DFT results

| crystal | symmetry | system | theory | remark | isotropic hyperfine coupling constant of ¹⁷⁷Hf [MHz] | dipolar ¹⁷⁷Hf hyperfine coupling constant T (A∥ = a_iso + 2T) [MHz] |
|---|---|---|---|---|---|---|
| o-HfO2 | No. 29 | (V_O–C_O) defect complex, charge +1, spin 1/2, on the O site with 4 Hf at a mean 2.18 Å and the O site with 4 Hf at a mean 2.18 Å, about C1 symmetry, nucleus: Hf with 5 O at 2.04 to 2.20 Å and 1 C at 2.18 Å, 2.18 Å from the atom with the most spin | r2SCAN on HSE06 geometries | this charge is never the stable one; the electron may be partly the host's own; the isotropic part lacks core polarization | -29.5 | 1.02 |
| HfZrO4 | Pc | C on O's site next to Y on Zr's site, polar orthorhombic phase, Hf and Zr in alternate (001) planes, charge +2, spin 1/2, on the O site with 2 Hf and 2 Zr at a mean 2.19 Å, about C1 symmetry, nucleus: Hf with 7 O at 2.03 to 2.27 Å, 3.23 Å from the atom with the most spin | r2SCAN on HSE06 geometries | the isotropic part lacks core polarization | 30.4 | 1.78 |